{"compound": "TiRu", "space_group": "#221", "system": "interstitial nitrogen diffusion, p(N2) = 1 bar, dilute-solution approximation, compound formation neglected", "method": "r2SCAN+rVV10 + harmonic transition-state theory on rescaled r2SCAN geometries and vibrations", "remark": "not checked against measurements", "log10 permeability in atoms/(m·s) at 400 °C": 5.1, "log10 permeability in atoms/(m·s) at 800 °C": 10.0}
{"compound": "interstitial fluorine near the interface between amorphous HfO2 and the underlying amorphous InGaZn4O7", "system": "d = 1.9 Å from interface 1 into a-HfO2, bonding: 3 Hf (q = +1), 4 Hf (q = -1)", "method": "r2SCAN", "remark": "one site in one model; the glass itself may hold the carrier; includes a wider rearrangement of the stack; involves a charge at which the stack's own anions bond to each other; the defect moves or rebonds away from this site; the same calculation in HSE06 missed its lab check", "ε(+1/-1) − E_VBM, a-InGaZn4O7 [eV]": 0.41}
{"compound": "β-Si3N4(0001) with 6.0 NH2 and 6.0 NH per nm²", "system": "etch step (*N)2(*NH)Si(NH2) + HF(g) + MeOH(g) → (*N)2(*NH)SiF + CH3OH(g) + NH3(g) (HF replacing NH2, with MeOH as the proton's relay), 1.50 nm² cell", "method": "transition-state theory on ωB97M-V//r2SCAN+rVV10 with a CCSD(T) cluster correction", "remark": "r2SCAN+rVV10 missed its lab check on barriers; other bonds change too", "log10(k/s⁻¹) from the adsorbed state at 25 °C": -6.2, "log10(k/s⁻¹) from the adsorbed state at 250 °C": 2.1, "log10(k/s⁻¹) from the adsorbed state at 600 °C": 6.6}
{"compound": "a-InZnO (In:Zn = 1:2)", "system": "O atom (bonded to 1 In and 3 Zn; 3.87 Å from the defect) at interstitial H (charge -1; as a hydroxyl; nearest metals Zn at 2.4 Å, Zn at 2.4 Å, In at 2.6 Å, In at 2.7 Å and Zn at 2.7 Å)", "method": "LAK on r2SCAN geometries", "remark": "such values missed their lab check; a learned potential made the glass; it may ionize in a larger cell; metals trap two of the electrons, and in HSE06 such forms are almost never as stable as charge +1; includes a lasting rearrangement of the glass", "oxygen-17 quadrupolar coupling C_Q [MHz]": -3.80}
{"compound": "Si2H6 adsorbed on the Si-terminated (111) face of NiSi2 after preadsorption of 5.2 CH2CHCH2 species per nm²", "system": "1.15 nm² of surface per periodic cell", "method": "r2SCAN+rVV10//rev-vdW-DF2", "remark": "the same calculation in rev-vdW-DF2 missed its lab check on clean surfaces; the surface itself rearranges; the layer rearranges into a lower form than its reference; the search may have missed a lower arrangement of the layer", "adsorption energy ΔE_ads (exothermic negative) [eV]": -0.43, "ΔΔE_ads vs. clean surface (positive = weaker binding) [eV]": -0.08}
{"compound": "4H-SiC", "system": "pair made of a silicon antisite on the carbon site and a titanium atom occupying a silicon lattice site, 4H polytype, charge +1, spin 1/2, on the quasi-cubic site of C and the quasi-cubic site of Si, about C3v symmetry, nucleus: Ti with 4 C at 1.97 to 2.16 Å and 4 Si at 2.49 to 2.57 Å, part of the defect, 2.49 Å from the atom with the most spin", "method": "PBEsol on HSE06 geometries", "remark": "transition-metal guests' couplings missed their lab check; the orbital term is left out, and may be large", "⁴⁷Ti anisotropic hyperfine coupling b (A∥ = a + 2b) [MHz]": -5.03}
{"compound": "amorphous SrTiO3 network", "system": "reaction Ti-O + NH3 → Ti-NH2 + H-O of one molecule with one Ti-O bond, single representative site, bond length 1.78 Å, nearest neighbors 4 O for the attacked Ti and 1 Ti and 3 Sr for the leaving O, whose other bonds lie at 99°, 108° and 133° to the breaking bond", "method": "r2SCAN on r2SCAN+rVV10 geometries", "remark": "barely checked against measurements; a learned potential made the glass; other bonds change too; probably about 0.2 eV too low, to judge by coupled cluster on molecules; the search is unsure in glasses with a metal; includes the molecule's move from another atom, where it may react more easily; the attacked bond doesn't fully break", "E_act with respect to the molecule's most favorable state next to the bond [eV]": 1.57}
{"compound": "surface reaction CH2CH(CH2)O* + O* ⟶ CH2CH(CH)O* + OH* on the Ir(100) slab", "method": "r2SCAN+rVV10//rev-vdW-DF2", "remark": "not checked against measurements", "ΔE_rxn (species adsorbed separately) [eV]": -0.18}
{"compound": "gaseous GaH3(PH3)", "system": "name: trihydrido(phosphine)gallium", "method": "G0W0@ωB97X-D3(BJ)//ωB97X-D3(BJ)", "remark": "not checked against measurements", "binding energy of the occupied level numbered 2 from the HOMO, degenerate sets counted once [eV]": 11.2, "binding energy of the occupied level numbered 3 from the HOMO, degenerate sets counted once [eV]": 15.2, "binding energy of the occupied level numbered 4 from the HOMO, degenerate sets counted once [eV]": 15.3, "binding energy of the occupied level numbered 5 from the HOMO, degenerate sets counted once [eV]": 22.3, "binding energy of the occupied level numbered 6 from the HOMO, degenerate sets counted once [eV]": 25.1}
{"compound": "Zn in place of one Ti atom 1.3 Å below the Si-terminated C49-TiSi2(021) surface", "system": "axes a < c < b, Zn relaxes off the site", "method": "r2SCAN+rVV10 on rescaled rev-vdW-DF2 geometries", "remark": "the same calculation in rev-vdW-DF2 missed its lab check on pure metals; the real surface would probably be partly covered by its own adatoms", "substitutional energy of Zn at the Ti site (μ_Zn and μ_Ti from the pure solids) [eV]": 2.65}
{"compound": "reaction Zr(MeCp)2* → Zr(cyclo[C(CH3)CHCCHCH])(MeCp)* + H* on Al-terminated D023-ZrAl3(110)", "method": "RPBE//rev-vdW-DF2", "remark": "this method puts whole depositions too far uphill; an adsorbate's ring lies on the surface, and has nearly left its metal", "ΔE_rxn (species adsorbed separately) [eV]": -0.37}
{"compound": "HfO2(-111) (monoclinic), bare then modified, O ⟶ 2 F at 3.1 nm⁻²", "system": "recoil ejection of Hf from the surface, kick along the outward normal to the Hf atom, which has 4 Hf-O and 3 Hf-F bonds to the surface and lies 1.78 Å below the highest atom, 1.31 nm² cell at 0 K, one trajectory after a recoil of 23.71 eV, the departing fragment being the kicked atoms with any ligands that hung on them, less any that have broken away", "method": "r2SCAN molecular dynamics", "restoring force on the departing fragment at 120.14 fs [eV/Å]": 0.24, "restoring force on the departing fragment at 169.47 fs [eV/Å]": -1.16, "restoring force on the departing fragment at 212.8 fs [eV/Å]": 0.28, "restoring force on the departing fragment at 254.72 fs [eV/Å]": 5.56}
{"compound": "OSG (SiCOH) with one methyl group per three Si atoms (modeled as Si30C10O55H30)", "system": "reaction Si-CH3 + HBr → Si-Br + CH4 of one molecule with one Si-CH3 bond, via the lowest-energy TS located among the bonds studied", "method": "r2SCAN+rVV10", "remark": "barely checked against measurements; the glass is a bond-switching model; probably about 0.2 eV too low, to judge by coupled cluster on molecules", "E_act with respect to the molecule's most favorable state next to the bond [eV]": 1.71}
{"compound": "hydroxylated (001) face of anatase-phase TiO2 bearing 4.7 terminal OH groups per square nanometer", "system": "N atom (in C4H13N2OTi; bonded to 2 C and Ti; one of 2 alike) of the adsorbed product of the step O-Ti(NMe2)3* + OH → O-Ti(NMe2)2(OH)* + NMe2 (earlier: Ti(NMe2)4 binds at O-H and loses NMe2 as HNMe2), coverage = 0.78/nm2", "method": "PBEsol ΔSCF on r2SCAN+rVV10 geometries", "remark": "not checked against measurements; the real surface's full reconstruction is left out; the product may have lower forms", "ΔE_B(N 1s) relative to N bound to 2 C and Ti in TDMAT vapor [eV]": 0.01}
{"compound": "Al2O3(0001) (α phase, hydroxylated, terminal OH: 5.1 nm⁻², bridging OH: 5.1 nm⁻²)", "system": "N atom (bonded to 2 H and C, and to Al of the surface; donating an H bond to O) of intact adsorbed aniline, coverage = 0.73/nm2", "method": "HSE06 ΔSCF on r2SCAN+rVV10 geometries", "remark": "not checked against measurements; at best metastable, as a reacted form is lower; a bond of the surface opens", "N 1s binding energy minus that of N bonded to 2 H and C in gas-phase aniline [eV]": 1.41}
{"compound": "Si(100)-2×1 saturated with coadsorbed OH and H (one pair per dimer, all OH on one side of the row)", "system": "reaction O-H* + ZrCp(NMe2)3 → O-Zr(C5H5)(NMe2)2* + HNMe2 (first ligand exchange), calculated in a cell of 1.18 square nanometers", "method": "HSE06-D3(BJ)//r2SCAN+rVV10", "remark": "its k-points omit Γ, so the gap may be too wide", "computed energy gap of the unreacted thin slab including surface states [eV]": 1.99, "energy of the slab's highest occupied state with respect to vacuum prior to reaction [eV]": -5.25, "slab ε_LUMO referenced to the vacuum level (before reaction) [eV]": -3.26, "computed thin-slab E_g including surface states after reaction and desorption of any gaseous byproduct [eV]": 1.98, "highest occupied level of the slab relative to the vacuum level after the reaction and removal of any gaseous product [eV]": -4.76, "energy of the slab's lowest unoccupied state relative to the vacuum level after reaction and removal of any gas-phase product [eV]": -2.78}
{"compound": "H-covered Ge(111)", "system": "reaction Si2Cl6(g) + H* → SiCl3* + SiHCl3(g) (exchange with a surface group; the two bonds swap partners) at a surface Ge atom, 1.25 nm² cell", "method": "transition-state theory on HSE06-D3(BJ)//r2SCAN+rVV10", "remark": "not checked against measurements", "log10 of the number of barrier crossings per second per free site from the gas at 1 Torr, 300 °C": -13.4, "log10 of the number of barrier crossings per second per free site from the gas at 1 Torr, 400 °C": -11.3, "log10 of the number of barrier crossings per second per free site from the gas at 1 Torr, 500 °C": -9.7, "log10(k/s⁻¹) from the adsorbed state at 300 °C": -5.4, "log10(k/s⁻¹) from the adsorbed state at 400 °C": -2.7, "log10(k/s⁻¹) from the adsorbed state at 500 °C": -0.8}
{"compound": "uncovered (0001) face of ruthenium", "system": "gain peak (mostly the umbrella of CH3 bonded to three Ru) in the infrared difference spectrum (after less before, reacting groups only, field normal to the surface, 20 cm-1 line width) of the step InMe3 → InMe2* + Me*, cell covering 1.0 square nanometres", "method": "r2SCAN+rVV10", "remark": "not checked against measurements; the product may have lower forms", "IR intensity gained per cell (single-line equivalent at equal height) [km/mol]": 11}
{"compound": "Si0.5Ge0.5(100)-2×1 with 1 ML of Cl (one on every dimer atom)", "system": "F atom (bonded to Si of the surface; F-surface Si 1.63 Å) of reacted F2 (split into 2 × F (on Si)), coverage = 0.82/nm2", "method": "r2SCAN ΔSCF on r2SCAN+rVV10 geometries", "remark": "one random arrangement of the alloy; other products may be lower", "F 1s binding energy (referenced to the vacuum level of the adsorbate-free surface, calibrated to one measured line) [eV]": 691.54}
{"compound": "crystalline AlAs (F-43m) containing 6.25 Zn_Al impurities per hundred Al sites (1.4×10²¹ cm⁻³)", "system": "neutral dopants in a periodic supercell, undoped r2SCAN lattice parameters, without SOC", "method": "r2SCAN", "remark": "the same calculation in HSE06 missed its lab check", "conductivity effective mass of the undoped host with the same number of holes in the rigid-band model [m_e]": 0.578, "rigid-band unscreened plasma energy of the pristine host at equal hole density [eV]": 1.80}
{"compound": "a-InGaZnO4 at a low density of 5.53 g/cm³", "system": "O atom (bonded to 1 In and 2 Ga; 3.48 Å from the defect) at interstitial H (charge +1; as a hydroxyl; nearest metals In at 2.5 Å, In at 2.6 Å, Ga at 2.9 Å, In at 3.2 Å and In at 3.5 Å)", "method": "r2SCAN", "remark": "such values missed their lab check; a learned potential made the glass", "oxygen-17 quadrupolar coupling C_Q [MHz]": 5.60, "EFG asymmetry parameter η": 0.56}
{"compound": "bilayer of GaSe-type Ga2SSe (S-Ga-Ga-Se from the bottom) on GaSe with its upper layer shifted 1/6 of the cell's long diagonal from AbbA AccA stacking", "system": "sites lettered from the bottom, anions in capitals, strained to a common lattice, AbbA BaaB is at 1/3", "method": "r2SCAN+rVV10", "remark": "not checked against measurements", "ΔE w.r.t. AbbA BaaB stacking [meV per unit cell]": 41.81, "van der Waals gap (distance between facing atomic planes) [angstrom]": 3.621, "electrostatic potential offset between vacuum plateaus (top minus bottom) [mV]": 226.7}
{"compound": "hafnon (HfSiO4)", "system": "boron atom occupying a silicon lattice site, total magnetic moment 2 μB for q = +1 and 1 μB for q = 0", "method": "DD-r2SCAN", "remark": "the same atoms are lower as another defect; such values missed their lab check", "vertical PL energy, conduction band electron captured by the defect at q = +1 [eV]": 5.56, "vertical hole photoionization energy of the defect in charge state +1 [eV]": 3.03}
{"compound": "bulk CdF2", "space_group": "Fm-3m", "system": "etch reaction CdF2(s) + H2(g) → CdHF(g) + HF(g)", "method": "r2SCAN+rVV10", "net reaction energy per atom removed [eV]": 3.27}